DFT results

r²SCAN+rVV10 predicts that a Se atom (bonded to 2 H, and to Ti of the surface) of intact adsorbed H2Se on bare C54-TiSi2(001) (coverage 0.64 per nm²) (remark: the thin slab distorts; the surface is metastable, as it has a lower form; at best metastable, as a reacted form is lower) has a Se-H bond length (min) of 1.47 Å, a length of the longest selenium–hydrogen bond of 1.48 Å, a Se–Ti(surf) bond length of 2.72 Å and a vertical distance above the highest heavy atom of the adsorbate-free surface of 2.7 Å.